Calculated properties

CaAuBi (space group P63mc), +1.5% biaxial strain in the (0001) plane | r2SCAN meta-GGA | spectral reflectance at 589 nm: 51.42 % | n at 589 nm: 4.436 | extinction coefficient at 589 nm: 2.642 | n at 193 nm: 1.287 | extinction coefficient at 193 nm: 2.050
cubic Sc2Ti2O7 (space group Fd-3m) | LMBJ | computed smallest valence-to-conduction band gap at the same k-point: 3.706 eV
triclinic Au2CuAsO4 (space group P1) | HSE06 hybrid DFT | computed smallest valence-to-conduction band gap at the same k-point: 1.443 eV
tetragonal Cu2AuAl (space group P4/mmm) | PET-OMAD-S (machine-learned potential) | formation energy: -0.2 eV/atom